First-principles data

- an O vacancy in amorphous In-Sn-Zn oxide (In:Sn:Zn = 4:1:1): DD-PBE0 (remark: a learned potential made the glass; leaves out levels buried in the valence band; some of its traps are shallow in r2SCAN, and may ionise in a larger cell) σ(occupied KS defect level) over sites, q = 0 0.41 eV
- interstitial H in amorphous Sn-Zn oxide (Sn:Zn = 2:1): HSE06 (remark: a learned potential made the glass; not checked against measurements; leaves out levels buried in the valence band; some of its traps are shallow in r2SCAN, and may ionise in a larger cell) σ over sites of the occupied KS defect-level energy (q = -1, OH beside two trapped electrons) 0.62 eV